DFT results

We ran TPSS on the cristobalite silicon(IV) oxide (001) surface (P41212) (d_slab = 7.1 Å) (remark: doubtful: it includes the strain energy of another functional's geometry) and found that its specific surface energy is 2.05 J/m2. Experimentally, SiO2 (amorphous) has a mean surface energy of 0.26 J/m² (siloxane (Si-O-Si) surface).
We ran revPBE on the Al3CuIr (11-20) surface (P3m1) (d_slab = 4.2 Å) (remark: doubtful: it includes the strain energy of another functional's geometry) and found that its specific surface energy is 1.55 J/m2.
We ran PET-OMat-S (machine-learned potential) on the β-gallium mononitride (110) surface (d_slab = 14.6 Å) and found that its specific surface energy is 1.74 J/m2.
We ran DFT (r2SCAN) on the Au3Sc (0001) surface (P63/mmc) (d_slab = 12.0 Å) (remark: doubtful: it includes the strain energy of another functional's geometry) and found that its specific surface energy is 1.20 J/m2.